First-principles data

When Ge3Sn4 (space group R3c, rhombohedral) is calculated with GGA-PBEsol, the calculated band gap is 0.00 eV.

We ran HSE on Ni2Ru3Ba (space group P6/mmm, hexagonal) and found that its calculated band gap is 0.00 eV.

When AgGdOSe (space group P4/nmm, tetragonal) is calculated with GGA-PBEsol, the lattice constant a is 3.947 Å, the lattice constant c is 9.184 Å, the density is 8.359 g/cm³, the mean distance to the nearest neighbour is 2.507 Å, the shortest distance from Se to its first shell of neighbours is 2.740 Å and the longest distance from Se to its first shell of neighbours is 2.740 Å.

We ran optB86b-vdW on ZnCoLa (space group P-62m, hexagonal) (remark: doubtful: it includes the strain energy of another functional's geometry) and found that its energy of formation is -0.22 eV per atom.

When SmS2 (space group P4/nmm, tetragonal) is calculated with r2SCAN+D3(BJ), the density of states within about 0.2 eV of the Fermi level is 1.187 states/eV per atom and the largest spin moment on one atom is 5.054 μB.

We ran r²SCAN on Ga8N2AsP3Sb2 (space group C2, monoclinic) and found that its calculated band gap is 1.06 eV.

When NbMnCdZnO6 (space group P1, triclinic) (ferromagnetically ordered) is calculated with r2SCAN+rVV10 (remark: doubtful: it includes the strain energy of another functional's geometry), the energy of formation is -2.14 eV per atom.

We ran LDA+U on CuK2C2O6 (space group Fdd2, orthorhombic) and found that its net moment is 0.09 μB per atom.

We ran r²SCAN on In4NP2As (space group Pm, monoclinic) ((100)-plane biaxial strain: -3%, cell clamped out of plane) and found that its energy relative to the unstrained cell is 25.84 meV/atom and its mean in-plane stress, positive in tension is -6.129 GPa.

We ran vdW-DF3-opt2 on L10 IrNb (ε_biax = -2.4% in the (100) plane) and found that its calculated band gap is 0.00 eV. In the lab, unstrained IrNb (phase not stated) shows a band gap of 0 eV (a metal, no gap).

We ran GGA-PBEsol on Ta3Co4Ge4 (space group Immm) and found that its energy of formation is -0.37 eV per atom.

When MgAg2GeSe4 (space group Ama2) is calculated with r2SCAN+rVV10, the onset of strong absorption (10 per μm) is 1.654 eV, the reflectance at 589 nm is 23.71 %, the refractive index at 589 nm is 2.750, the extinction coefficient at 589 nm is 0.596, the refractive index at 193 nm is 2.426 and the extinction coefficient at 193 nm is 1.827.